DFT results

Task: estimate the rev-vdW-DF2 on r2SCAN+rVV10 geometries result for one Si atom on free-standing monolayer h-BN, four-atom hole around one B (that B and its three neighbours removed) (remark: r2SCAN+rVV10 missed the one such barrier measured; bonds of the sheet break open; partly strain, at r2SCAN+rVV10's lattice constant).
Answer: energy relative to the free atom (at the transition state for passing through) -1.10 eV and energy relative to an adatom on the pristine sheet (at the transition state for passing through) -0.33 eV

Q: What does r2SCAN+rVV10 give for single Ca atom on freestanding 1T-SnS2 monolayer with one S vacancy in the top S layer (remark: this method missed its lab check)?
A: The energy relative to the free atom (at the transition state for passing through) is -3.11 eV, the energy relative to bulk Ca (at the transition state for passing through) is -0.87 eV and the energy relative to an adatom on the pristine sheet (at the transition state for passing through) is 1.00 eV.

Task: estimate the RPBE-D3(0) on r2SCAN+rVV10 geometries result for one P atom on a suspended h-BN monolayer with a V_B whose 3 rim atoms are O-substituted (remark: r2SCAN+rVV10 missed the one such barrier measured; bonds of the sheet break open; partly strain, at r2SCAN+rVV10's lattice constant).
Answer: energy relative to the free atom (at the transition state for passing through) 1.95 eV and energy relative to an adatom on the pristine sheet (at the transition state for passing through) 2.09 eV

Q: What does RPBE on r2SCAN+rVV10 geometries give for one Sc atom on free-standing single-layer 1T-PtSe2 with one Pt atom removed (remark: the same calculation in r2SCAN+rVV10 missed its lab check; may not be converged; the atom pulls one of the sheet's from its place)?
A: The energy relative to the free atom (at the transition state for passing through) is -4.87 eV and the energy relative to an adatom on the pristine sheet (at the transition state for passing through) is -1.33 eV.

Task: estimate the RPBE on r2SCAN+rVV10 geometries result for one V atom on free-standing monolayer 1T-TiS2 with one S vacancy in the upper face (remark: the same calculation in r2SCAN+rVV10 missed its lab check).
Answer: energy relative to the free atom (at the transition state for passing through) -2.71 eV and energy relative to an adatom on the pristine sheet (at the transition state for passing through) 1.70 eV

Q: What does RPBE on r2SCAN+rVV10 geometries give for one Y atom on suspended single-layer 1T-PtSe2 with a closest-spaced pair of V_Se, one per face (remark: the same calculation in r2SCAN+rVV10 missed its lab check)?
A: The energy relative to the free atom (at the transition state for passing through) is -5.38 eV and the energy relative to an adatom on the pristine sheet (at the transition state for passing through) is -1.84 eV.

Q: What does rev-vdW-DF2 on r2SCAN+rVV10 geometries give for one S atom on free-standing monolayer 1H-MoS2 with two S vacancies, one in each face and as close as they can be (remark: r2SCAN+rVV10 missed the one such barrier measured; bonds of the sheet break open; changing places with one of the sheet's atoms may be far easier; partly strain, at r2SCAN+rVV10's lattice constant)?
A: The energy relative to the free atom (at the transition state for passing through) is -3.18 eV and the energy relative to an adatom on the pristine sheet (at the transition state for passing through) is -1.05 eV.

Q: What does HSE06+rVV10 on r2SCAN+rVV10 geometries give for Nb single atom on defective free-standing 1H-WSe2 monolayer with a seven-atom vacancy (1 W + its 6 Se neighbours) (remark: the same calculation in r2SCAN+rVV10 missed its lab check; the top is a crossing of two electronic states; includes a lasting relaxation of the sheet; the empty opening is metastable)?
A: The energy relative to the free atom (at the transition state for passing through) is -7.58 eV and the energy relative to an adatom on the pristine sheet (at the transition state for passing through) is -5.82 eV.